Simulation summary

PET-OMAD-S (machine-learned potential) predicts that Au3Ni4In2 (space group C2/m, #12) (+2% (001) biaxial strain) has a volume of 14.8 Å³/atom.